| Compound | Symmetry | System | Method | Remark | Defect formation enthalpy ΔH$_f$ [eV] |
|---|---|---|---|---|---|
| SrAg$_2$InGa | #44 | neutral Ag$_{In}$ defect, 25-atom cell, from the pure elements | DFT (PBEsol) | - | 0.51 |
| YIrZn | #157 | neutral Y$_{Ir}$ defect (next to 3 Y and 6 Zn), 27-atom cell, from the pure elements | HSE06 hybrid DFT | doubtful: it includes the strain energy of another functional's geometry | 3.65 |